[r2SCAN] AgHgVO4 [C2/c]: formation energy = -1.44 eV/atom
[r²SCAN+rVV10] Cs2PtO4 [I4/mmm]: total magnetic moment per atom = 0.00 μ_B/atom
[r2SCAN] hexagonal Cu2Y [P6/mmm], (10-10)-oriented surface: workfunction = 3.92 eV
[time-dependent LDA] rhombohedral Bi2In6Hg [R-3m]: main peak position of the TDDFT energy-loss function = 11.4 eV
[r2SCAN] rhombohedral Al3V3ZrHf2 [R-3m]: crystal density = 7.32 g cm⁻³, E_coh = 5.11 eV/atom, DOS at the Fermi level = 0.80 per eV per atom
[r2SCAN] tetragonal Fe3CoSe4 [P-42m]: maximum local moment m_max = 3.12 Bohr magnetons, magnetisation μ_0M = 0.07 T
[r2SCAN] CaCuN [Pmmm]: crystal density = 4.28 g cm⁻³, formation energy ΔE_cp relative to the most competing phases = 26 meV atom⁻¹
[r2SCAN] PbFCl-type zirconium oxysulfide: calculated bandgap energy = 1.19 eV